We ran B2GP-PLYP-D3(BJ)//ωB97X-D3(BJ) on the gas-phase dissociative electron attachment e⁻ + RhMe3 → RhMe2 + CH3⁻ (remark: not checked against measurements) and found that its 0 K thermochemical limit for the reaction is 2.58 eV.
When the gas-phase ion-pair formation e⁻ + B(CH2Ph)Cl2 → BCl2⁻ + CH2Ph⁺ + e⁻ is calculated with ωB97M-V//ωB97X-D3(BJ) (remark: not checked against measurements), the 0 K thermochemical limit for the reaction is 9.78 eV.
When the reaction AlFBr(g) + e⁻ → AlBr⁺(g) + F(g) + 2e⁻ is calculated with r2SCAN-D4//ωB97X-D3(BJ) (remark: not checked against measurements), the 0 K thermochemical limit for the reaction is 13.72 eV.
We ran PBE0-D3(BJ)//ωB97X-D3(BJ) on the dissociative attachment process e + NHCl2 → Cl⁻ + NHCl in the gas phase (remark: not checked against measurements) and found that its 0 K thermochemical limit for the reaction is -1.57 eV.
When the TaOI + O⁺ + 2e⁻ channel in the electron ionization of gas-phase TaO2I is calculated with r2SCAN-D4//ωB97X-D3(BJ) (remark: not checked against measurements; a ground state's spin is unsure), the 0 K thermochemical limit for the reaction is 20.77 eV.
When the gas-phase dissociative ionization e⁻ + tBuOH → tBu + OH⁺ + 2 e⁻ (parent molecule: tert-butanol) is calculated with B2GP-PLYP-D3(BJ)//ωB97X-D3(BJ) (remark: this method's mean absolute error is over its lab check's limit), the 0 K thermochemical limit for the reaction is 16.87 eV.
We ran PBE0-D3(BJ)//ωB97X-D3(BJ) on dissociative electron attachment to gas-phase Fe(CO)2(NO) producing Fe(CO)(NO)⁻ and CO (remark: not checked against measurements) and found that its 0 K thermochemical limit for the reaction is 0.12 eV.
When the gas-phase ion-pair formation e⁻ + FSO3H → OSFO2⁻ + H⁺ + e⁻ (parent molecule: fluorosulfonic acid) is calculated with PBE0-D3(BJ)//ωB97X-D3(BJ) (remark: not checked against measurements), the 0 K thermochemical limit for the reaction is 13.09 eV.
We ran r2SCAN-D4//ωB97X-D3(BJ) on the reaction CoOBr(g) + e⁻ → CoBr⁺(g) + O(g) + 2e⁻ (remark: not checked against measurements; an electronic state is unsure) and found that its 0 K thermochemical limit for the reaction is 13.21 eV.
We ran B2GP-PLYP-D3(BJ)//ωB97X-D3(BJ) on the gas-phase ion-pair formation e⁻ + AsH2(NEt2) → AsH2⁻ + NEt2⁺ (rearranged) + e⁻ (remark: not checked against measurements) and found that its 0 K thermochemical limit for the reaction is 6.16 eV.
We ran PBE0-D3(BJ)//ωB97X-D3(BJ) on dissociative electron attachment to gas-phase SiF(NH3) producing SiF⁻ and NH3 (remark: not checked against measurements) and found that its 0 K thermochemical limit for the reaction is -0.08 eV.
We ran ωB97M-V//ωB97X-D3(BJ) on the gas-phase dissociative electron attachment e⁻ + Te(SH) → Te⁻ + SH (remark: not checked against measurements) and found that its 0 K thermochemical limit for the reaction is 0.36 eV.